Computed values

Calculations on BeCN2 (Cmc21) with r²SCAN yield a magnetization M of 0.00 μB/atom.
With r²SCAN, we obtain for Chevrel-phase Mo6US8 (remark: the magnetic order is undecided) a magnetization M of 0.15 μB/atom.
With HSE06+D3, we obtain for Li2Rb3SiAs3 (C2/m, no. 12) a magnetization M of 0.00 μB/atom.
With r²SCAN, we obtain for Ta2HfP (Cmcm, no. 63) a magnetization M of 0.00 μB/atom.
Calculations on Hf2Ti6N8Te (P-4m2) with r²SCAN yield a magnetization M of 0.00 μB/atom.
With PBEsol, we obtain for Fe2WAl (Fm-3m) a magnetization M of 0.00 μB/atom.
With r²SCAN, we obtain for ZnRuMo8 (C2/m, no. 12) a magnetization M of 0.00 μB/atom.
With r2SCAN+rVV10, we obtain for InBa2As2F (P212121, no. 19) a magnetization M of 0.00 μB/atom.
With r2SCAN+rVV10, we obtain for sodium diselenide (P63/mmc, no. 194) a magnetization M of 0.00 μB/atom.
Calculations on InMg2KO4 (P2/m, no. 10) with r2SCAN+rVV10 yield a magnetization M of 0.00 μB/atom.
With r2SCAN+rVV10, we obtain for BiSbTe (Pnma, no. 62) a magnetization M of 0.00 μB/atom.
Calculations on CsSbSe2 (P21/c, no. 14) with r²SCAN yield a magnetization M of 0.00 μB/atom.
Calculations on Ta2Hf2Y3LaN10 (P1, no. 1) with r²SCAN yield a magnetization M of 0.00 μB/atom.
With r²SCAN, we obtain for Sn6TiZr11 (P-31m, no. 162) a magnetization M of 0.00 μB/atom.
With r²SCAN, we obtain for AgPH2S (P41) a magnetization M of 0.00 μB/atom.
Calculations on HgMgAs4 (F222, no. 22) with r²SCAN yield a magnetization M of 0.00 μB/atom.
With r²SCAN, we obtain for Cu4Pt6Ir5 (P-3m1, no. 164) a magnetization M of 0.00 μB/atom.
With r²SCAN, we obtain for Cu3Pd12Sb4 (I-43d, no. 220) a magnetization M of 0.00 μB/atom.
With r2SCAN+rVV10, we obtain for PtSbSe2S2 (P3m1, no. 156) a magnetization M of 0.00 μB/atom.
Calculations on Ga5Ni3LiNa (P4/nmm, no. 129) with r2SCAN+rVV10 yield a magnetization M of 0.00 μB/atom.
Calculations on Rh5Co2Mg4P6 (I4/mmm, no. 139) with r²SCAN yield a magnetization M of 0.00 μB/atom.
Calculations on Mg3Ag2Te4 (P-43m, no. 215) with r2SCAN+rVV10 yield a magnetization M of 0.00 μB/atom.
With r²SCAN, we obtain for Cu4Pd2CsP2 (P4/mmm, no. 123) a magnetization M of 0.00 μB/atom.
Calculations on GaZn2Ag3 (P21/m, no. 11) with r²SCAN yield a magnetization M of 0.00 μB/atom.